Computed values

When the strontium cadmium oxide Sr2CdO3 (Immm) is calculated with TASK, the effective mass of electrons is 0.46 m_e.

We ran r²SCAN on Be1 S3 Se1 Zn3 (R3m) and found that its effective mass of electrons is 0.26 m_e.

When the cadmium scandium oxide CdSc2O4 (P-42m) is calculated with TASK, the effective mass of electrons is 0.56 m_e.

When ordered K2Se0.5Te0.5 (P4/mmm) is calculated with GGA-PBEsol, the effective mass of electrons is 0.31 m_e.

When Cl1 Li1 O2 (Cmcm) is calculated with r²SCAN+D4, the effective mass of electrons is 2.01 m_e.

When Ag2 O6 Sn1 Te1 (R3) is calculated with r²SCAN+D3(BJ)-ATM, the effective mass of electrons is 0.25 m_e.

When the potassium rubidium niobium oxide KRb2Nb3O9 (P3m1) is calculated with r²SCAN, the effective mass of electrons is 1.10 m_e.

We ran HLE17 on Ga1 Ge1 I1 O6 (P312) and found that its effective mass of electrons is 0.65 m_e.